Computed values

Ni4Rh (I4/m) | r2SCAN meta-GGA | mean Bader atomic volume of nickel 10.5 Å3 | mean Bader atomic volume of rhodium 14.4 Å3
MgTiMo(PO4)3 (R3c) | r2SCAN+U | mean Bader atomic volume of magnesium 5.3 Å3 | mean Bader atomic volume of titanium 7.1 Å3 | mean Bader atomic volume of molybdenum 12.1 Å3 | mean Bader atomic volume of phosphorus 2.8 Å3 | mean Bader atomic volume of oxygen 15.7 Å3
AgCo(SeO4)2 (C2/m) | r2SCAN+U | mean Bader atomic volume of silver 15.8 Å3 | mean Bader atomic volume of cobalt 8.9 Å3 | mean Bader atomic volume of selenium 8.5 Å3 | mean Bader atomic volume of oxygen 14.6 Å3
NaAlTeS (Cc) | r2SCAN+rVV10 | mean Bader atomic volume of sodium 10.6 Å3 | mean Bader atomic volume of aluminum 6.5 Å3 | mean Bader atomic volume of tellurium 52.5 Å3 | mean Bader atomic volume of sulfur 38.2 Å3
C18H17BrO4 (P-1) | r2SCAN+rVV10 | mean Bader atomic volume of carbon 10.0 Å3 | mean Bader atomic volume of hydrogen 6.0 Å3 | mean Bader atomic volume of oxygen 14.4 Å3 | mean Bader atomic volume of bromine 36.6 Å3
CaAs2 (Cmcm) | r2SCAN meta-GGA | mean Bader atomic volume of calcium 13.5 Å3 | mean Bader atomic volume of arsenic 26.9 Å3
Y4MgRu2Zn (R-3m) | r2SCAN meta-GGA | mean Bader atomic volume of yttrium 16.6 Å3 | mean Bader atomic volume of magnesium 9.8 Å3 | mean Bader atomic volume of ruthenium 36.7 Å3 | mean Bader atomic volume of zinc 23.1 Å3
LiTi3Se6 (P-3m1) | r2SCAN+rVV10 | mean Bader atomic volume of lithium 3.5 Å3 | mean Bader atomic volume of titanium 9.7 Å3 | mean Bader atomic volume of selenium 28.8 Å3
Tl3Bi2PuSe6 (C2/m) | r2SCAN+rVV10 | mean Bader atomic volume of thallium 30.7 Å3 | mean Bader atomic volume of bismuth 23.9 Å3 | mean Bader atomic volume of plutonium 22.0 Å3 | mean Bader atomic volume of selenium 32.4 Å3
Au4BiSb3 (Pm-3m) | r2SCAN meta-GGA | mean Bader atomic volume of gold 24.3 Å3 | mean Bader atomic volume of bismuth 23.4 Å3 | mean Bader atomic volume of antimony 23.2 Å3
Lu5Zr3Ni16As12 (P-62m) | r2SCAN meta-GGA | mean Bader atomic volume of lutetium 14.2 Å3 | mean Bader atomic volume of zirconium 13.0 Å3 | mean Bader atomic volume of nickel 12.7 Å3 | mean Bader atomic volume of arsenic 18.3 Å3
Ca6Au5Ge (Cmmm) | r2SCAN meta-GGA | mean Bader atomic volume of calcium 13.8 Å3 | mean Bader atomic volume of gold 33.2 Å3 | mean Bader atomic volume of germanium 33.8 Å3
Sr3Fe2O5 (Immm) | r2SCAN+U | mean Bader atomic volume of strontium 16.2 Å3 | mean Bader atomic volume of iron 12.7 Å3 | mean Bader atomic volume of oxygen 14.3 Å3
K2MnCl4 (P21/c) | r2SCAN+U+rVV10 | mean Bader atomic volume of potassium 21.4 Å3 | mean Bader atomic volume of manganese 14.0 Å3 | mean Bader atomic volume of chlorine 35.4 Å3
Ti2NbP (Pnma) | r2SCAN meta-GGA | mean Bader atomic volume of titanium 11.8 Å3 | mean Bader atomic volume of niobium 19.2 Å3 | mean Bader atomic volume of phosphorus 19.8 Å3
Hf2ON2 (P1) | r2SCAN meta-GGA | mean Bader atomic volume of hafnium 10.7 Å3 | mean Bader atomic volume of oxygen 12.9 Å3 | mean Bader atomic volume of nitrogen 14.5 Å3